Computed values

We ran revTPSS on Ca₄PoTe₃ in Pm3̄m and found that its energy of mixing from CaPo and CaTe in the Fm-3m structure is 3.960 meV/atom.